Calculated properties

Calculations on FePt<sub>2</sub>Ni (space group P4/mmm) (uniaxial strain ∥ [001]: -2.25%, transverse dimensions constant) with OFR2 yield a calculated band gap of 0.0 eV.
Calculations on WZ AlAs with TASK yield a calculated band gap of 2.9 eV. Measurements on AlAs (phase not stated) find a band gap of 2.22 eV (77 K, indirect, excitonic gap, photoluminescence).
With DFT-HSE06, we obtain for In<sub>3</sub>GaAl<sub>3</sub>Sb<sub>7</sub> (space group R3m) a calculated band gap of 0.6 eV.
Calculations on Ba2TlTaO6 (space group Fm-3m) (+1.6% uniaxial strain along [001]) with r2SCANh yield a calculated band gap of 3.7 eV.
With evGW0@r2SCAN, we obtain for double perovskite MgLa<sub>2</sub>GeO<sub>6</sub> (at 20 GPa) a calculated band gap of 7.0 eV.
Calculations on SnGeSi (space group P-3m1) (biaxial ε<sub>∥</sub> = +4.5%, (0001) plane) with HSEsol yield a calculated band gap of 0.0 eV.
With r2SCAN+D4, we obtain for CdHgZn<sub>2</sub>Te<sub>3</sub>Se (space group Cm) a calculated band gap of 0.5 eV.
With HISS, we obtain for CaYB<sub>2</sub>O<sub>6</sub> (space group R-3) (same cell size and shape as BaYB<sub>2</sub>O<sub>6</sub>) a calculated band gap of 0.0 eV.
With DFT-r2SCAN, we obtain for Al<sub>6</sub>TeO<sub>12</sub> (space group R-3) a calculated band gap of 4.4 eV.
Calculations on GaH<sub>3</sub> (space group Immm) with r2SCAN+D3(BJ) yield a calculated band gap of 0.0 eV.
With GW (G0W0 from HSE06), we obtain for Cs2KCl3 (space group P-3m1) a calculated band gap of 7.9 eV.
With MS2, we obtain for TaTi2Si3C6 (space group P3m1) a calculated band gap of 0.0 eV.